{"formula": "Cu2 Sc1 Sn2 Zr1", "sg": "P3m1", "xc": "r²SCAN", "interband ε2 (3 eV)": 16, "interband ε2 (5 eV)": 12}
{"formula": "La2C2O", "sg": "C2/c", "xc": "r²SCAN", "interband ε2 (3 eV)": 2.4, "interband ε2 (5 eV)": 4.0}
{"formula": "Nb1 Pt2 Ta1", "sg": "Cmmm", "xc": "r²SCAN", "interband ε2 (0.5 eV)": 20, "interband ε2 (0.75 eV)": 21, "interband ε2 (1 eV)": 27, "interband ε2 (1.25 eV)": 32, "interband ε2 (1.5 eV)": 36, "interband ε2 (2 eV)": 33}
{"formula": "Cu1 Rh2 Zn3", "sg": "P4/mmm", "xc": "r²SCAN", "interband ε2 (3 eV)": 9.9, "interband ε2 (5 eV)": 6.8}